* Rb2ZnCuCl6 [P-3m1]: DFT-r2SCAN volume 25 Å³/atom
* Mn2CuAl [Pmmm, orthorhombic]: MACE-MPA-0 (machine-learned potential) (remark: without LO-TO splitting) highest zone-center phonon frequency 288 cm-1
* TiWAl4 [Amm2, orthorhombic]: PET-MAD-S 1.6 (machine-learned potential) volume 15 Å³/atom
* Al2Zn [I4/mcm], at 9 GPa: rev-vdW-DF2 density of states within about 0.2 eV of the Fermi level 0.320 states/eV per atom
* Fe2CoNi2 [I4mm]: AM05 (remark: doubtful: it includes the strain energy of another functional's geometry) formation energy 0.0 eV/atom
* mercuric sulfide (HgS) [P6_3mc, hexagonal]: DFT-PBE (remark: doubtful) formation energy -0.2 eV/atom; vs experiment: HgS (α (cinnabar), P3121): formation enthalpy = -58.2 kJ/mol (298 K)
* WO2 [P42/mnm], on the lattice of CrO2: DFT-PBE mean distance to the nearest neighbour 1.859 Å, mean distance from the W site to its 6 nearest neighbours 1.918 Å
* InFeNP [Pmm2]: DFT-PBE density of states within about 0.2 eV of the Fermi level 0.491 states/eV per atom
* Zr3Co3GeSi2 [P-62m, hexagonal]: SevenNet-0 (machine-learned potential) bulk modulus 156 GPa
* Co4NiAl5 [P4/m, tetragonal], -1.2% (001) biaxial strain: DFT-PBEsol density of states within about 0.2 eV of the Fermi level 0.590 states/eV per atom, spin polarisation near the Fermi level 16.54 %, largest spin moment on one atom 0.153 μB, energy relative to the unstrained cell 2.322 meV/atom, mean in-plane stress, positive in tension -2.422 GPa
* NbSi4C5 [I-4m2], +1% uniaxial strain along [001]: SevenNet-0 (machine-learned potential) energy relative to the unstrained cell 0.592 meV/atom, uniaxial stress, positive in tension 1.703 GPa
* ordered CuGa0.5Al0.5O2 [P-3m1, trigonal]: DFT-PBE (remark: without LO-TO splitting) highest zone-center phonon frequency 746 cm-1
* B4N3P [P-6m2, hexagonal]: rev-vdW-DF2 volume 11 Å³/atom
* double perovskite MgPb2TeO6 [Fm-3m, cubic], +0.75% (001) biaxial strain: DFT-r2SCAN calculated smallest direct gap 3.368 eV
* TiTaAl2 [P4/mmm, tetragonal]: DFT-PBE (remark: doubtful) mean Fermi velocity 3.927 10⁵ m/s
* ordered W0.5Mo0.5S2 [R3m, rhombohedral], ε_biax = +2.4% in the (0001) plane, all other strains zero: PBE+D3(BJ) mean electron effective mass 0.61 m_e